crystal & symmetry & system & theory & result & lab value \\
\hline
tetragonal La$_{2}$Ni$_{4}$InSi$_{3}$ & P$\bar{4}$m2, no. 115 & -1.5% uniaxial strain along [100] & CHGNet 0.3.0 (machine-learned potential) & average volume per atom 17 Å3/atom & - \\
rhombohedral Au$_{2}$SnSb$_{2}$ & R$\bar{3}$m, no. 166 & -1.5% biaxial strain in the (0001) plane & MACE-MPA-0 (machine-learned potential) & E$_{strained}$ − E$_{unstrained}$ 1.260 meV atom⁻¹; average of the two in-plane principal stresses (tension taken as positive) -0.526 GPa & - \\
triclinic NaAgI$_{6}$ & P$\bar{1}$, no. 2 & -0.75% biaxial strain in the (001) plane & HSE06 hybrid DFT & calculated minimum vertical band gap 0.870 eV; E$_{strained}$ − E$_{unstrained}$ 0.198 meV atom⁻¹; average of the two in-plane principal stresses (tension taken as positive) -0.092 GPa & - \\
CaC$_{2}$-III & C2/m, no. 12 & - & GGA-PBEsol & orientationally averaged electronic relative permittivity ε$_{r}$,∞ 4.084; directionally averaged long-wavelength refractive index 2.021 & CaC2 (tetragonal, I4/mmm): refractive index 1.75 (at 589 nm, 298 K) \\
rhombohedral HfZr$_{2}$S$_{3}$Se$_{3}$ & R3, no. 146 & -0.5% uniaxial strain along [11-20] & PET-MAD-S 1.6+D3(BJ) (machine-learned potential) & E$_{strained}$ − E$_{unstrained}$ 0.173 meV atom⁻¹; tension-positive uniaxial stress -0.605 GPa & - \\
monoclinic CH$_{4}$N$_{2}$O & P2$_{1}$/c, no. 14 & - & HSE06+BSE & binding energy E$_{b}$ of the lowest-energy direct exciton 2.003 eV; energy of the lowest optically active exciton 4.781 eV; n at 589 nm including e–h interaction 1.635 & - \\
monoclinic C$_{2}$H$_{6}$Hg & P2$_{1}$/c, no. 14 & - & HLE17 & calculated E$_{g}$ 5.0 eV & - \\
AsFCl2 & Cm & at 2 GPa & rev-vdW-DF2 & distance from Cl to its farthest first-shell neighbor 2.254 Å; change in cell volume -13.81 % & - \\